Simulation summary

r2SCAN+rVV10 gives the reaction Sc(CH3)* + F* + Al(CH3)3(g) → Sc(CH3)2* + AlF(CH3)2(g) at a top Sc atom (originally bonded to 6 F) on ScF3(100) at its sixfold site (1.62 nm² cell) (remark: not checked against measurements) a ligand-uptake reaction energy of 0.77 eV. r2SCAN+rVV10 gives the reaction Al(Me2amd)2* + H(Me2amd)(g) → Al(Me2amd)3* + H* (on O) (Me2amd = N,N'-dimethylacetamidinate) at a top Al atom (originally bonded to 3 O) on bare (0001) surface of α-Al2O3 (1.37 nm^2 surface supercell) (remark: not checked against measurements; a state may be metastable) a ligand-uptake reaction energy of 0.02 eV. r2SCAN+rVV10 gives the reaction Mg* + Cl* + Hacac(g) → Mg(acac)* + HCl(g) at a top Mg atom (originally bonded to 5 Cl) on (10-14)-oriented MgCl2 surface (1.56 nm^2 surface supercell) (remark: not checked against measurements) a ligand-uptake reaction energy of -0.13 eV. rev-vdW-DF2//r2SCAN+rVV10 gives the reaction Co* + Cl* + H(Me2amd)(g) → Co(Me2amd)* + HCl(g) (Me2amd = N,N'-dimethylacetamidinate) at a top Co atom (originally bonded to 5 Cl) on (10-14)-oriented CoCl2 surface (1.49 nm^2 surface supercell) (remark: not checked against measurements; another spin state is close in energy; its electronic state is in doubt) a ligand-uptake reaction energy of 0.12 eV. ωB97M-V//r2SCAN+rVV10 predicts that the reaction Ag* + Cl* + CH4(g) → Ag(CH3)* + HCl(g) at a top Ag atom (originally bonded to 4 Cl) on AgCl(100) (1.81 nm² cell) (remark: not checked against measurements; includes a rearrangement of the surface; the whole slab distorted, so it may not be the real surface) has a ligand-uptake reaction energy of 2.67 eV. rev-vdW-DF2//r2SCAN+rVV10 predicts that the reaction Al* + CO(g) → Al(CO)* at a top Al atom (originally bonded to 5 F) on (01-12) surface of α-AlF3 at its pentacoordinate site (1.92 nm^2 surface supercell) (remark: not checked against measurements) has a ligand-uptake reaction energy of -0.87 eV. RPBE//r2SCAN+rVV10 predicts that the reaction Ga(CH3)2* + F* + CH4(g) → Ga(CH3)3* + HF(g) at the added Ga atom (originally bonded to 6 F) on GaF3(01-12) with one added GaF3 unit (2.01 nm^2 surface supercell) (remark: not checked against measurements; a state may be metastable) has a ligand-uptake reaction energy of 1.93 eV. RPBE//r2SCAN+rVV10 gives the reaction LaI* + F* + SiI4(g) → LaI2* + SiFI3(g) at a top La atom (originally bonded to 9 F) on (0001)-oriented LaF3 surface (1.33 nm^2 surface supercell) (remark: not checked against measurements) a ligand-uptake reaction energy of -0.27 eV. RPBE//r2SCAN+rVV10 gives the reaction Si* + Htfac(g) → Si(tfac)* + H* (on O) (tfac = trifluoroacetylacetonate) at a top Si atom (originally bonded to 4 O) on a-SiO2 carrying 1.4 free OH nm⁻² (1.45 nm^2 surface supercell) (remark: not checked against measurements; one patch of a glass that a learned potential made; the site is in a strained three-membered ring; the surface is metastable, as it has a lower form) a ligand-uptake reaction energy of -0.15 eV. HSE06-D3(BJ)//r2SCAN+rVV10 gives the reaction Hf(OCH3)* + CH3OH(g) → Hf(OCH3)2* + H* (on O) at a top Hf atom (originally bonded to 6 O) on bare (-111) surface of monoclinic HfO2 (1.31 nm^2 surface supercell) (remark: not checked against measurements) a ligand-uptake reaction energy of -1.57 eV. RPBE//r2SCAN+rVV10 gives the reaction InCl2* + F* + HCl(g) → InCl3* + HF(g) at a top In atom (originally bonded to 6 F) on InF3(01-12) (1.17 nm² cell) (remark: not checked against measurements; a state may be metastable) a ligand-uptake reaction energy of 0.27 eV. RPBE//r2SCAN+rVV10 gives the reaction Zr(py)* + pyridine(g) → Zr(py)2* (py = pyridine) at the added Zr atom (originally bonded to 6 F) on β-ZrF4(100) with one extra ZrF4 unit (1.54 nm^2 surface supercell) (remark: not checked against measurements; a state may be metastable; crowded by its periodic images) a ligand-uptake reaction energy of -0.31 eV. r2SCAN+rVV10 predicts that the reaction Hf(acac)* + F* + Sn(acac)2(g) → Hf(acac)2* + SnF(acac)(g) at a top Hf atom (originally bonded to 5 F and 1 O) on amorphous HfO2 with 6.7 F per nm² (1.19 nm² cell) (remark: not checked against measurements; a state may be metastable; crowded by its periodic images; one patch of a glass that a learned potential made; the surface is metastable, as it has a lower form) has a ligand-uptake reaction energy of -0.35 eV. ωB97M-V//r2SCAN+rVV10 predicts that the reaction YCl2* + F* + SiCl4(g) → YCl3* + SiFCl3(g) at a top Y atom (originally bonded to 3 O and 3 F) on fluorinated bixbyite Y2O3(111), with 3.1 F per nm² (1.94 nm² cell) (remark: not checked against measurements; a state may be metastable) has a ligand-uptake reaction energy of -0.44 eV. r2SCAN+rVV10 gives the reaction Zr* + F* + C2H6(g) → Zr(C2H5)* + HF(g) at a top Zr atom (originally bonded to 6 F) on beta-ZrF4 (-111) (1.80 nm^2 surface supercell) (remark: not checked against measurements) a ligand-uptake reaction energy of 2.36 eV. RPBE//r2SCAN+rVV10 gives the reaction Cu(hfac)* + Cl* + Hhfac(g) → Cu(hfac)2* + HCl(g) at a top Cu atom (originally bonded to 4 Cl) on (001)-oriented CuCl2 surface (1.67 nm^2 surface supercell) (remark: not checked against measurements; a lower magnetic state may exist; its electronic state is in doubt) a ligand-uptake reaction energy of 0.84 eV. rev-vdW-DF2//r2SCAN+rVV10 predicts that the reaction Mo* + CO(g) → Mo(CO)* at the added Mo atom (originally bonded to 4 Mo) on Mo(110) surface with an adatom (1.75 nm^2 surface supercell) (remark: not checked against measurements) has a ligand-uptake reaction energy of -2.20 eV. rev-vdW-DF2//r2SCAN+rVV10 predicts that the reaction Ga* + PEt3(g) → Ga(PEt3)* at a top Ga atom (originally bonded to 3 F and 2 O) on fluorinated β-Ga2O3(010), with 11.6 F per nm² (1.37 nm² cell) (remark: not checked against measurements; the surface is metastable, as it has a lower form) has a ligand-uptake reaction energy of -2.37 eV. rev-vdW-DF2//r2SCAN+rVV10 predicts that the reaction IrCl2(CO)2* + CO(g) → IrCl2(CO)3* at the added Ir atom (originally bonded to 3 Ir) on Ir(111) with an adatom (1.59 nm² cell) (remark: not checked against measurements; a state may be metastable) has a ligand-uptake reaction energy of -1.21 eV. r2SCAN+rVV10 predicts that the reaction Sn(CH3)3* + F* + CH4(g) → Sn(CH3)4* + HF(g) at a top Sn atom (originally bonded to 5 O and 1 F) on fluorinated (110) face of rutile-phase SnO2 carrying 9.3 fluorine atoms per square nanometer (1.29 nm^2 surface supercell) (remark: not checked against measurements; a state may be metastable; sensitive to the slab's thickness; the last uptake includes an O atom's return to its site) has a ligand-uptake reaction energy of 2.75 eV. HSE06-D3(BJ)//r2SCAN+rVV10 gives the reaction Ni* + en(g) → Ni(en)* (en = ethylenediamine) at a top Ni atom (originally bonded to 5 Cl) on NiCl2(10-14) (1.44 nm² cell) (remark: not checked against measurements) a ligand-uptake reaction energy of -2.07 eV. ωB97M-V//r2SCAN+rVV10 gives the reaction Zr* + Hhfac(g) → Zr(hfac)* + H* (on O) at a top Zr atom (originally bonded to 6 O) on bare (-111) surface of monoclinic ZrO2 (1.33 nm^2 surface supercell) (remark: not checked against measurements) a ligand-uptake reaction energy of -3.20 eV. rev-vdW-DF2//r2SCAN+rVV10 predicts that the reaction ZnBr* + F* + SiBr4(g) → ZnBr2* + SiFBr3(g) at a top Zn atom (originally bonded to 5 F) on (110)-oriented ZnF2 surface (1.65 nm^2 surface supercell) (remark: not checked against measurements) has a ligand-uptake reaction energy of -0.78 eV. r2SCAN+rVV10 gives the reaction Cu* + Hacac(g) → Cu(acac)* + H* (on O) at a top Cu atom (originally bonded to 3 O) on bare CuO(111) (1.39 nm² cell) (remark: not checked against measurements; r2SCAN+rVV10 distorts this crystal's cell) a ligand-uptake reaction energy of -2.32 eV.